Calculated properties

According to transition-state theory with Eckart tunneling on r²SCAN-D4//ωB97X-D3(BJ), the gas-phase protolysis MoH2(EtCp)2 + HCl → MoH2(EtCp)Cl + EtCpH (EtCpH: 1-ethylcyclopentadiene) (remark: the same calculation in ωB97M-V missed its lab check on rates) has a decadic logarithm of the reaction rate constant in cm³ per molecule per second at 100 °C in the high-pressure limit of -26.2, a decadic logarithm of the reaction rate constant in cm³ per molecule per second at 200 °C in the high-pressure limit of -23.5, a decadic logarithm of the reaction rate constant in cm³ per molecule per second at 300 °C in the high-pressure limit of -21.8 and a decadic logarithm of the reaction rate constant in cm³ per molecule per second at 400 °C in the high-pressure limit of -20.6.